Calculated properties

We ran r2SCAN+rVV10 on an O atom (bonded to N, and to Si of the surface) of intact adsorbed N2O on bare (0001)-oriented β-Si3N4 surface (coverage 0.67 per nm²) (remark: the surface is metastable, as it has a lower form) and found that its bond distance R(O–N) is 1.38 Å, its O–Si(surf) bond length is 1.69 Å and its perpendicular height above the outermost heavy atom of the adsorbate-free substrate is 1.2 Å.